Computed values

[r2SCAN+rVV10] Si(100)-(2×1), with one OH and one H on each dimer, and every OH on the same side of the row, band of the rock of CH3 bonded to Si (the highest in wavenumber of 3 such; 3 modes per cell) at the reacting site after the step O-H* + SiMe3(NMe2) → O-SiMe3* + HNMe2, 1.2 nm² cell (remark: the product may have lower forms): harmonic frequency ω of the band's lowest-frequency mode = 855 1/cm, harmonic vibrational frequency of the band's highest mode = 860 1/cm
[rev-vdW-DF2] a 5-layer stack of WSe2 in AbA BcB AbA BaB AbA stacking, sites lettered from the bottom, anions in capitals (remark: not checked against measurements): distance between neighboring atomic planes at the interface of layers 1 and 2 from the bottom = 3.185 Å, distance between neighboring atomic planes at the interface of layers 2 and 3 from the bottom = 3.186 Å, distance between neighboring atomic planes at the interface of layers 3 and 4 from the bottom = 3.179 Å, distance between neighboring atomic planes at the interface of layers 4 and 5 from the bottom = 3.177 Å
[PBEsol on r2SCAN+rVV10 geometries] Ruddlesden-Popper Ca2TiO4, stress-free, space group Pbca, the ideal Ruddlesden-Popper cell's axes a ≤ b (remark: not checked against measurements): a-axis Born effective charge averaged over the O atoms = -2.87 e, site-averaged b-axis Born effective charge of oxygen = -2.87 e, average Born effective charge of O along the c axis = -2.64 e
[r2SCAN+rVV10] fluorinated HfO2(-111) (monoclinic, rearranged, with F) following O → 2 F substitution at 4.6 sites/nm², cell area 1.31 nm² (remark: a rebuilt layer, which a real surface needn't reach; from a provisional projection): mean ICOHP of the intact back bonds to F before the modification (lifted surface Hf bonded to 3 F of the added atoms) = -3.84 eV, mean ICOHP of the intact back bonds to F after the modification (lifted surface Hf bonded to 3 F of the added atoms) = -4.18 eV